Simulation summary

compound  case  functional  remark  result
Zn atom dissolved interstitially in amorphous Ru70Ta30  seeded in the largest open-volume sites and relaxed, site-averaged  RPBE on r2SCAN geometries  not checked against measurements; a learned potential made the glass; some hops end in hardly any well; other atoms move most in some hops  insertion energy at the transition state of the easiest hop, with respect to bulk Zn 1.49 eV
Hf atom dissolved interstitially in amorphous W36Si14N50  seeded in the largest open-volume sites and relaxed, site-averaged  r2SCAN  this method missed its lab check; a learned potential made the glass; an estimate, as the glass settled further at some sites; single hops understate the barrier to diffusion  insertion energy at the transition state of the easiest hop, with respect to bulk Hf -0.12 eV